Calculated properties

## La-doped rutile TiO₂ with 2 La replacing Ti and 1 O vacancy per 16 formula units, minimum-energy configuration among those examined, symmetry P1, at zero applied stress
r2SCAN+rVV10 results
remark: not checked against measurements; the rutile cell is partly reconstructed; the rutile cell can't hold a distortion that may lower it; another form of the cell is lower in this method
maximum atomic displacement of Ti relative to its ideal position: 0.51 Å